Simulation summary

## diamond cubic Si, substitutional gold dopant complexed with a substitutional germanium dopant, net spin moment: 3 μB for charge 0, 2 μB for charge -1, metastable defect configuration for charge -1
DD-r²SCAN results
remark: the spin is unsure; the pair isn't bound at some charges; such values missed their lab check
Eem for electron capture at q = 0 (vertical, if radiative): 0.25 eV
vertical absorption energy for exciting an electron from the defect at charge -1 to the conduction band: 0.54 eV
vertical emission energy for radiative capture of a hole by the defect in charge state -1: 0.60 eV
vertical excitation energy from the VBM to the defect level, initial charge state 0: 0.90 eV

## monoclinic HfO2 (P2_1/c, #14), sulfur replacing oxygen complexed with hydrogen in an interstitial position, O site surrounded by 3 Hf atoms averaging 2.08 Å away, m_tot(q = 0) = 1 μB, m_tot(q = -1) = 0 μB
HSE06 results
remark: one charge is never the lowest (negative U); the host also self-traps holes; such energies were too low in their lab check
vertical emission energy for radiative capture of a hole by the defect in charge state -1: 1.28 eV
vertical excitation energy from the VBM to the defect level, initial charge state 0: 4.71 eV

## alpha-quartz SiO2, carbon replacing oxygen complexed with the oxygen vacancy, net spin moment: 1 μB for charge +3, 0 μB for charge +2, metastable defect configuration for charge +2
HISS results
remark: one charge is never the lowest (negative U); a lower electronic state was found; the pair isn't bound at some charges; an unsure charge correction; such values missed their lab check
Eem for electron capture at q = +3 (vertical, if radiative): 3.82 eV
vertical absorption energy for exciting an electron from the defect at charge +2 to the conduction band: 8.56 eV
vertical emission energy for radiative capture of a hole by the defect in charge state +2: 0.41 eV
vertical excitation energy from the VBM to the defect level, initial charge state +3: 5.16 eV

## 2H-AlN, carbon replacing nitrogen complexed with the aluminum vacancy, total magnetization (μB): 1 for q = -1, 0 for q = -2
r2SCAN results
remark: one charge is never the lowest (negative U); such energies were too low in their lab check
Eem for electron capture at q = -1 (vertical, if radiative): 2.46 eV
vertical absorption energy for exciting an electron from the defect at charge -2 to the conduction band: 3.47 eV
vertical emission energy for radiative capture of a hole by the defect in charge state -2: 1.44 eV
vertical excitation energy from the VBM to the defect level, initial charge state -1: 2.45 eV

## wurtzite GaN (P6_3mc, #186), beryllium replacing gallium complexed with magnesium replacing gallium, total magnetization (μB): 1 for q = -1, 0 for q = -2
r2SCAN results
remark: the pair isn't bound at some charges; such energies were too low in their lab check
Eem for electron capture at q = -1 (vertical, if radiative): 1.53 eV
vertical excitation energy from the VBM to the defect level, initial charge state -1: 0.83 eV

## 4H-SiC (P63mc), B on C's site next to Mg on Si's site, on the quasi-cubic site of C and the quasi-cubic site of Si, net spin 2 μB at charge +1 and 1 μB at charge 0, in a metastable form at charge 0
HISS results
remark: one charge is never the lowest (negative U); such values missed their lab check
Eem for electron capture at q = +1 (vertical, if radiative): 0.58 eV
vertical absorption energy for exciting an electron from the defect at charge 0 to the conduction band: 1.38 eV
vertical emission energy for radiative capture of a hole by the defect in charge state 0: 2.31 eV
vertical excitation energy from the VBM to the defect level, initial charge state +1: 3.11 eV

## α-Al2O3, tungsten in an interstitial position, net spin moment: 1 μB for charge +3, 2 μB for charge +2, metastable defect configuration for charge +3
HSE06 results
remark: one charge is never the lowest (negative U); the same atoms are lower as another defect; such energies were too low in their lab check
Eem for electron capture at q = +3 (vertical, if radiative): 3.83 eV
vertical absorption energy for exciting an electron from the defect at charge +2 to the conduction band: 6.09 eV
vertical emission energy for radiative capture of a hole by the defect in charge state +2: 2.03 eV
vertical excitation energy from the VBM to the defect level, initial charge state +3: 4.29 eV

## monoclinic ZrO2 (P21/c), Ag on Zr's site, net spin 1 μB at charge -2 and 0 μB at charge -3
HISS results
remark: such values missed their lab check
Eem for electron capture at q = -2 (vertical, if radiative): 1.41 eV
vertical absorption energy for exciting an electron from the defect at charge -3 to the conduction band: 4.04 eV

## InGaZnO4 (P2/m), Al on Ga's site next to a vacancy of Zn, with its cations ordered, net spin 1 μB at charge -1 and 0 μB at charge -2
r2SCAN results
remark: one charge is never the lowest (negative U); such energies were too low in their lab check
Eem for electron capture at q = -1 (vertical, if radiative): 0.87 eV
vertical excitation energy from the VBM to the defect level, initial charge state -1: 0.92 eV

## beta-Ga2O3, fluorine replacing oxygen complexed with the gallium vacancy, Ga site: 4-fold O coordination, mean distance 1.84 Å, O site: 3-fold Ga coordination, mean distance 1.91 Å, net moment 3 μB (q = +1) and 2 μB (q = 0), metastable geometry for q = 0
HISS results
remark: the spin is unsure; the host also self-traps holes; such values missed their lab check
vertical emission energy for radiative capture of a hole by the defect in charge state 0: 0.30 eV
vertical excitation energy from the VBM to the defect level, initial charge state +1: 3.26 eV